DFT results

Boltzmann equation in PET-MAD, on a structure that the potential relaxed and DFT didn't predicts that GeIrS (P2<sub>1</sub>/c, #14) (temperature: 300, grain: 20) has an average lattice thermal conductivity at 300 K for a grain size of 20 nm (BTE, machine-learning potential) of 4.25 W m⁻¹ K⁻¹.

Boltzmann equation in PET-MAD, on a structure that the potential relaxed and DFT didn't predicts that ScAl<sub>3</sub>N<sub>4</sub> (R3m, #160) (temperature: 300, grain: 20) has an average lattice thermal conductivity at 300 K for a grain size of 20 nm (BTE, machine-learning potential) of 17.83 W m⁻¹ K⁻¹.

Boltzmann equation in PET-MAD, on a structure that the potential relaxed and DFT didn't predicts that AlN (F-43m, #216) (temperature: 300, grain: 20) has an average lattice thermal conductivity at 300 K for a grain size of 20 nm (BTE, machine-learning potential) of 39.72 W m⁻¹ K⁻¹.

Boltzmann equation in PET-MAD, on a structure that the potential relaxed and DFT didn't gives ZnAlAsSe (P3m1, #156) (temperature: 300, grain: 20) an average lattice thermal conductivity at 300 K for a grain size of 20 nm (BTE, machine-learning potential) of 4.09 W m⁻¹ K⁻¹.

Boltzmann equation in PET-MAD, on a structure that the potential relaxed and DFT didn't predicts that Mg2SeS (R3m) (temperature: 300, grain: 20) has an average lattice thermal conductivity at 300 K for a grain size of 20 nm (BTE, machine-learning potential) of 5.39 W m⁻¹ K⁻¹.

Boltzmann equation in PET-MAD, on a structure that the potential relaxed and DFT didn't gives SrLa2Al2O7 (I4/mmm) (temperature: 300, grain: 20) an average lattice thermal conductivity at 300 K for a grain size of 20 nm (BTE, machine-learning potential) of 4.87 W m⁻¹ K⁻¹.

Boltzmann equation in PET-MAD, on a structure that the potential relaxed and DFT didn't predicts that ZnAl<sub>3</sub>ON<sub>3</sub> (P3m1, #156) (temperature: 300, grain: 20) has an average lattice thermal conductivity at 300 K for a grain size of 20 nm (BTE, machine-learning potential) of 14.65 W m⁻¹ K⁻¹.

Boltzmann equation in PET-MAD, on a structure that the potential relaxed and DFT didn't gives NaSrVSiO<sub>6</sub> (F-43m, #216) (temperature: 300, grain: 20) an average lattice thermal conductivity at 300 K for a grain size of 20 nm (BTE, machine-learning potential) of 4.28 W m⁻¹ K⁻¹.

Boltzmann equation in PET-MAD, on a structure that the potential relaxed and DFT didn't gives Mg<sub>5</sub>SeS<sub>4</sub> (I-4m2, #119) (temperature: 300, grain: 20) an average lattice thermal conductivity at 300 K for a grain size of 20 nm (BTE, machine-learning potential) of 5.49 W m⁻¹ K⁻¹.

Boltzmann equation in PET-MAD, on a structure that the potential relaxed and DFT didn't predicts that Sr2TiGeO6 (Fm-3m) (temperature: 300, grain: 20) has an average lattice thermal conductivity at 300 K for a grain size of 20 nm (BTE, machine-learning potential) of 5.93 W m⁻¹ K⁻¹.

Boltzmann equation in PET-MAD, on a structure that the potential relaxed and DFT didn't gives Be<sub>4</sub>TeSe<sub>3</sub> (P-43m, #215) (temperature: 300, grain: 20) an average lattice thermal conductivity at 300 K for a grain size of 20 nm (BTE, machine-learning potential) of 7.32 W m⁻¹ K⁻¹.

Boltzmann equation in PET-MAD, on a structure that the potential relaxed and DFT didn't predicts that rutile GeO<sub>2</sub> (temperature: 300, grain: 20) has an average lattice thermal conductivity at 300 K for a grain size of 20 nm (BTE, machine-learning potential) of 14.22 W m⁻¹ K⁻¹.

Boltzmann equation in PET-MAD, on a structure that the potential relaxed and DFT didn't gives MgAl<sub>2</sub>O<sub>4</sub> (Imma, #74) (temperature: 300, grain: 20) an average lattice thermal conductivity at 300 K for a grain size of 20 nm (BTE, machine-learning potential) of 12.22 W m⁻¹ K⁻¹.

Boltzmann equation in PET-MAD, on a structure that the potential relaxed and DFT didn't gives LaBe<sub>2</sub>SbO<sub>6</sub> (R-3, #148) (temperature: 300, grain: 20) an average lattice thermal conductivity at 300 K for a grain size of 20 nm (BTE, machine-learning potential) of 3.12 W m⁻¹ K⁻¹.

Boltzmann equation in PET-MAD, on a structure that the potential relaxed and DFT didn't gives BeSi<sub>2</sub>S (R3m, #160) (temperature: 300, grain: 20) an average lattice thermal conductivity at 300 K for a grain size of 20 nm (BTE, machine-learning potential) of 9.11 W m⁻¹ K⁻¹.